Simulation summary

[r2SCAN] palladium gold fluoride (PdAuF6) in P-1: gold electric field gradient (Vzz) = -30.2 ×10²¹ V/m², asymmetry parameter of the electric field gradient at Au = 0.18, magnitude of CQ(Au) = 400 MHz, highest Au NQR frequency = 201 MHz
[r2SCAN] Ca-Pt-Au-Al compound Ca2PtAuAl4 in Amm2: platinum electric field gradient (Vzz) = 11.4 ×10²¹ V/m², asymmetry parameter of the electric field gradient at Pt = 0.85, gold electric field gradient (Vzz) = -9.55 ×10²¹ V/m², asymmetry parameter of the electric field gradient at Au = 0.71, magnitude of CQ(Au) = 126 MHz, highest Au NQR frequency = 68.2 MHz